First-principles data

When BaYPt₂ (No. 123) is calculated with DFT (r2SCAN), the crystallographic density Dx is 10.49 g/cm³, the average nearest-neighbor distance ⟨dNN⟩ is 3.070 Å, the a is 3.602 Å, the unit-cell parameter c is 7.523 Å and the avg. NN distance at the Ba site (14 neighbors) is 3.511 Å.
We ran DFT (r2SCAN) on NbAl3 (R-3m) and found that its crystallographic density Dx is 4.617 g/cm³, its average nearest-neighbor distance ⟨dNN⟩ is 2.805 Å and its Nb–neighbour distance averaged over the 12 closest atoms is 2.807 Å. Experiment gives NbAl3 (I4/mmm) a density of 4.54 g/cm³.